crystal & case & functional & remark & energy relative to the preferred form with site symmetry 2 [eV] & interatomic distance from W averaged over its first nearest neighbors (1NN) [Å] & shift of W away from its nominal lattice site [Å] & total magnetic moment per dopant [μ_B] \\
\hline
Ia-3 phase of In$_{2}$O$_{3}$ with tungsten incorporated at 3.12% of its indium sites (9.5×10²⁰ dopants per cm³) & periodic array of neutral dopants, site beside 6 O, at the undoped r2SCAN lattice, lowest competing form, moved to the site beside 6 O, site symmetry -3 & r²SCAN & not checked against measurements & 0.19 & 2.033 & 0.00 & 1.61 \\
In$_{2}$O$_{3}$ (space group Ia-3) with 6.25% of the In atoms replaced by W (1.9×10²¹ cm⁻³) & periodic array of neutral dopants, site beside 6 O, at the undoped r2SCAN lattice, a competing form, moved to the site beside 6 O, site symmetry -3 & r²SCAN & not checked against measurements & 0.21 & 2.057 & 0.00 & 2.04 \\